Computed values

* orthorhombic Ba₂Co₂SiGe (Imma, orthorhombic): SOGGA (remark: doubtful: it includes the strain energy of another functional's geometry) formation enthalpy -0.46 eV per atom
* tetragonal CaPt₄Ge₂ (P4₂/mnm, tetragonal), (001) surface, 3.9 Å film: r2SCAN meta-GGA ⟨d_NN⟩ 2.453 Å, film thickness measured between the outermost atomic centers 2.712 Å, shortest interatomic distance 2.375 Å